Calculated properties

formula	symmetry	functional	result
Al3Ba2Ga4Mg	P-4m2, No. 115	r²SCAN	mean Ba Bader volume 26.8 Å^3; mean Mg Bader volume 7.9 Å^3; mean Ga Bader volume 30.1 Å^3; mean Al Bader volume 17.3 Å^3
BBr12La7	R-3, No. 148	r2SCAN+rVV10	mean La Bader volume 24.0 Å^3; mean B Bader volume 25.5 Å^3; mean Br Bader volume 39.4 Å^3
Br6Sn2Tl	C2/m, No. 12	r2SCAN+rVV10	mean Tl Bader volume 32.0 Å^3; mean Sn Bader volume 23.8 Å^3; mean Br Bader volume 38.7 Å^3
MoNi4Pd3	I4/mmm, No. 139	r²SCAN	mean Mo Bader volume 13.1 Å^3; mean Ni Bader volume 11.0 Å^3; mean Pd Bader volume 14.9 Å^3